DFT results

Crystal & Symmetry & Method & Calculated band gap [eV] \\
\hline
La3YSb4 & Cmmm & HSE06 & 0.00 \\